We ran DD-PBE0 on nitrogen incorporated in place of oxygen in a low-density amorphous InGaZnO4 network (mass density 4.75 g/cm³) (O site with O–In bonds of 2.11, 2.14 and 2.26 Å before defect formation, εF at the CBM, μ = ½E(N2) and ½E(O2)) (remark: a learned potential made the glass; not checked against measurements, and a related check on crystals missed; one site in one model) and found that its formation energy (charge +1) is 6.27 eV and its formation energy (charge -1) is 3.37 eV. We ran rev-vdW-DF2 on the W4 cluster on a (101)-oriented α-cristobalite SiO2 substrate with an areal density of 4.9 Si-CH3/nm² (putative global minimum, unreacted with the surface) (remark: the same calculation in r2SCAN+rVV10 missed its lab check) and found that its energy per atom relative to the bulk metal is 4.34 eV, its binding energy per atom against free atoms (positive if bound) is 4.39 eV and its energy to split into adsorbed clusters of 2 and 2 atoms is 5.93 eV.